| crystal | space group | system | theory | remark | result |
|---|---|---|---|---|---|
| fluorinated anatase TiO2(101), with 5.2 terminal F and 5.2 bridging F per nm² | - | etch step *TiF2 + HF(g) → *TiF2-F + H (on 1 F) (HF splitting its H-F bond), simulation box with 1.16 nm² in-plane area | r2SCAN+rVV10 | other bonds change too; the product isn't quite the equation's | ΔZPE of reaction, from isolated reactants to product 0.06 eV |
| zinc-blende GeSi | F-43m | Mg on Ge's site, ordered model, neutral, 2 unpaired electrons, 1e20 defects/cm³ | HSE06 (partly with r2SCAN force constants) + T-matrix and Boltzmann transport | the same calculation in r2SCAN missed its lab check; leaves out scattering by the defect's spin or reorientation; the change in the bonds probably reaches beyond the atoms calculated; rough, as its electronic state depends on the k-points; the real, disordered material conducts heat much less well | lattice thermal conductivity κL at 200 K 61.2 W m-1 K-1; lattice thermal conductivity κL at 400 K 37.3 W m-1 K-1; lattice thermal conductivity κL at 600 K 28.6 W m-1 K-1 |